DFT results

dried amorphous SiO2, with strained, exposed Si and 1.4 free OH per nm², C atom (bonded to H and 2 O) of intact adsorbed HCOOH, coverage 0.69 per nm²
functional: r2SCAN ΔSCF on r2SCAN+rVV10 geometries
remark: its lab check passed, but had no case like this; one small patch, and a learned potential made the glass; the surface is metastable, as it has a lower form; at best metastable, as a reacted form is lower; less sure, as electrons probably drifted into a level that the hole pulls down
binding energy Eb of the carbon 1s level with respect to the vacuum level of the surface without adsorbates (calibrated to one measured line): 296.57 eV

bare (110)-oriented tungsten surface, C atom (bonded to O and Mo, and to 3 W of the surface; one of 3 alike) of intact adsorbed Mo(CO)6, adsorbed at an areal density of 0.88/nm²
functional: r2SCAN ΔSCF on r2SCAN+rVV10 geometries
remark: its lab check passed, but had no case like this; at best metastable, as a reacted form is lower
C 1s binding energy (referenced to the Fermi level, calibrated to one measured line): 284.50 eV